Computed values

r²SCAN predicts that HfTaTi₂O₈ (space group No. 47) (-1% biaxial strain in the (001) plane) has a longest Ti–neighbour distance in the first coordination sphere of 2.041 Å and an εzz (z normal to the (001) plane) of 0.456 %. GGA-PBE gives Sn₃Ge₇C₂ (space group No. 8) a calculated E_gap of 0.0 eV. GGA-PBEsol predicts that B1 MgO (+3% biaxial strain in the (001) plane, other dimensions held) has an ε(0) of 13. When unstrained MgO (Fm-3m) is measured, the static permittivity is 9.8 (bulk). PET-OMAD-S (machine-learned potential) gives SiGe₁₁ (space group No. 156) a mean atomic volume of 22 A^3/atom. MACE-MPA-0 (machine-learned potential) predicts that Sn₂CSi₅ (space group No. 35) has a bulk elastic modulus of 66 GPa. GGA-PBEsol gives Nb₂CGe (space group No. 194) (on the lattice of Nb2CSn) a lowest optical phonon frequency at Γ (imaginary shown as negative) of 63.03 cm^-1. WC gives Ni₄AuCuSn₂ (space group No. 38) (remark: doubtful: it includes the strain energy of another functional's geometry) a formation enthalpy of -0.1 eV per atom. GGA-PBEsol predicts that HfZr₂N₃ (space group No. 164) (-2% biaxial strain in the (0001) plane) has an a of 3.137 Å, a c-axis lattice parameter of 8.011 Å, a calculated density of 9.802 g/cm^3, a mean nearest-neighbour distance of 2.234 Å, a shortest N nearest-neighbour distance of 2.219 Å and a longest N–neighbour distance in the first coordination sphere of 2.282 Å.